Calculations on a defect pair of a carbon antisite on the silicon site and sulfur substituting for carbon in 4H-carborundum (minimum-energy configuration at every charge state) with r2SCAN (remark: not checked against measurements) yield a transition level above valence band (+1/0) of 1.94 eV, a pressure coefficient of the transition level's height above the valence band (+1/0) of -1 meV/GPa and a pressure coefficient of the transition level's depth below the conduction band (+1/0) of 3 meV/GPa.

With HSE06, we obtain for an argon interstitial in monoclinic Al₇BN₈ [Cm, No. 8] (chemically ordered alloy) (remark: the carriers may be the host's own; a lower state may be missing; a charge may not be stable; the host's gap may be too narrow; this method missed its lab check) a transition level above valence band (0/-1) of 3.83 eV, a transition level below conduction band (0/-1) of 1.22 eV, a transition level above valence band (-1/-2) of 3.98 eV and a transition level below conduction band (-1/-2) of 1.06 eV.